Computed values

crystal; system; theory; remark; result
two-atom system of uncharged Lu and Re in free space; lowest electronic state found, relative to the separated-atom limit; scalar-relativistic Hartree-Fock; not checked against measurements; "interaction potential at an internuclear distance of 0.4 Å 10119.0 eV; interaction potential at an internuclear distance of 0.45 Å 7056.9 eV; interaction potential at an internuclear distance of 0.5 Å 4963.4 eV; interaction potential at an internuclear distance of 0.6 Å 2520.9 eV; interaction potential at an internuclear distance of 0.7 Å 1348.5 eV; interaction potential at an internuclear distance of 0.8 Å 760.2 eV"
a shorted capacitor of polar (Pca21) Hf0.5Zr0.5O2 (001) between Ti-ended TiN(111) electrodes; 8 cation planes thick, ordered alloy, rock-salt TiN strained to fit the film, abrupt single-domain model, polarization counted from cubic fluorite, with Nb in place of all the outermost cations and 1/2 O added for each outermost cation at its top interface, polarized away from the top interface; PBEsol with a finer k-mesh on r2SCAN+rVV10 geometries; "the same calculation in HSE06 missed its lab check; the film became distorted at an interface"; "n-type SBH (polarization away from the interface) 1.43 eV; φBn at the interface where P points from the film into the electrode 0.25 eV; hole barrier height for polarization directed away from the interface 2.58 eV; p-type SBH (polarization into the interface) 3.75 eV"